DFT results

According to r2SCAN meta-GGA, Ca2Pd6B (#123) has a D_calc of 8.36 g/cm^3, an energy relative to competing phases of 64 meV per atom, a crystal binding energy relative to isolated atoms of 4.52 eV atom⁻¹ and a total density of states (TDOS) at E_F of 0.20 per eV per atom. According to r2SCAN, SnSe, doped with 10^17.4 cm⁻³ Na, grown at 610 °C with anion share 1 (remark: in holes, at the solubility limit) has a doping limit in cm⁻³ (log10) of 20.56. At the r2SCAN+rVV10 level, CuAl3P2Se2 (P-4m2) shows a computed band gap of 1.16 eV. At the HSE06 hybrid DFT level, LiMgH3 (R3c) shows a computed direct band gap of 5.45 eV.